ωB97X-D3(BJ) predicts that the transition state of the gas-phase abstraction Rh(MeCp)(chd) + O → Rh(cyclo[CH2CHCHCHCHCH])(MeCp) + OH (triplet path; chd: 1,3-cyclohexadiene) has a C···H separation in the bond undergoing cleavage of 1.27 Å, a MBO of the breaking C–H bond of 0.60, a forming O–H bond length of 1.28 Å and a MBO(O···H) for the bond being formed of 0.39. G0W0@ωB97X-D3(BJ)//ωB97X-D3(BJ) predicts that gaseous HfHCl2 (name: dichlorohydridohafnium) (remark: not checked against measurements) has a binding energy of the occupied level numbered 7 from the HOMO, degenerate sets counted once of 24.8 eV. r²SCAN ΔSCF on r²SCAN+rVV10 geometries predicts that a Cl atom (bonded to 3 Pt of the surface) of the adsorbed product of the step WCl5 → WCl4* + Cl* on bare Pt(111) surface (coverage 0.94 per nm²) (remark: not checked against measurements; the program warned about the relaxation's electronic state; the product may have lower forms) has a BE(Cl 2p3/2) + Φ(adsorbate-free surface) − BE(Cl 2p3/2, Cl bonded to H in HCl gas) of -3.20 eV, a Cl 2p3/2 BE shift, initial-state part (adsorbate-free surface WF added, reference: Cl bonded to H in gas-phase HCl) of 1.69 eV and an electronic relaxation part of the work-function-corrected chlorine 2p3/2 XPS shift vs. Cl attached to H in HCl vapour (Φ of the adsorbate-free surface added) of -4.89 eV. HSE06 on r²SCAN geometries gives an O atom (bonded to 3 Ga; 3.04 Å from the defect) at an O vacancy (charge +2; the missing O was bonded to 3 Ga; nearest metals Ga at 2.0 Å, Ga at 2.5 Å, Ga at 3.1 Å, Ga at 3.5 Å and Ga at 3.5 Å) in amorphous Ga-Zn oxide (Ga:Zn = 2:1) (remark: such values missed their lab check; a learned potential made the glass) an oxygen-17 quadrupolar coupling C_Q of 6.48 MHz.